Computed values

formula  functional  remark  result
an adatom of Si on free-standing monolayer 2H-WS2  rev-vdW-DF2  -  stable charge state at midgap Fermi level 0.00 e
Ag_W defect in a free-standing 2H-WSe2 monolayer  HSE06  -  stable charge state at midgap Fermi level 0.00 e; largest stable q (signed) 1 e; lowest accessible stable charge state q -1 e
an adatom of Ni on free-standing monolayer 1T-SnS2  rev-vdW-DF2  -  stable charge state at midgap Fermi level 0.00 e
C_S/V_S complex (vacancy on the opposite side of the layer) in free-standing monolayer 2H-MoS2  dielectric-dependent range-separated hybrid r2SCAN  -  stable charge state at midgap Fermi level 0.00 e; largest stable q (signed) 1 e; lowest accessible stable charge state q -1 e
single Sb adatom on a freestanding 1T-HfS2 monolayer  HSE06  a further charge may be stable; a charge is only barely stable  stable charge state at midgap Fermi level 1 e; largest stable q (signed) 2 e; lowest accessible stable charge state q -1 e
O_Se point defect in suspended monolayer InSe  HSE06  -  stable charge state at midgap Fermi level 0.00 e; only thermodynamically stable charge state 0.00 e
single H adatom on a freestanding 1T-PtSe2 monolayer  dielectric-dependent range-separated hybrid r2SCAN  -  stable charge state at midgap Fermi level 0.00 e; largest stable q (signed) 1 e; lowest accessible stable charge state q -1 e
Al on B's site in free-standing monolayer h-BN  dielectric-dependent range-separated hybrid r2SCAN  -  stable charge state at midgap Fermi level 0.00 e; largest stable q (signed) 0.00 e; lowest accessible stable charge state q -1 e
free-standing 2H-phase MoSe2 monolayer with one Se atom replaced by NO  r2SCAN+rVV10  -  stable charge state at midgap Fermi level 0.00 e
Cl adatom on a freestanding 2H-MoTe2 monolayer  rev-vdW-DF2  -  stable charge state at midgap Fermi level -1 e
W_Te defect in a free-standing 2H-WTe2 monolayer  rev-vdW-DF2  -  stable charge state at midgap Fermi level 0.00 e